| Crystal | Symmetry | System | Method | Remark | Hole effective mass (harmonic mean over directions) [m0] |
|---|---|---|---|---|---|
| α-aluminum trihydride | - | - | DFT-LDA | - | 1.346 |
| C10H24Cu2N4O8 | P-1 | at 0.5 GPa | r2SCAN+D3(BJ) | not the ground state; doubtful: two programs disagree under rVV10 | 3.180 |
| Be₂Hg₃S₅ | R3m, #160 | -2% uniaxial strain along [0001] | DFT (PBEsol) | doubtful: the gap is so narrow that the bands may be inverted | 0.165 |
| C₅FeO₅ | C2/c, #15 | - | HSE06+D3 | doubtful | 6.814 |